DFT results

## La5ScIn2N2 [I4/mmm]
r2SCAN+SOC results
remark: doubtful: the cell and its end members may not have kept one structure
energy of mixing from Sc3InN and La3InN in the Pm-3m structure: 42.95 meV/atom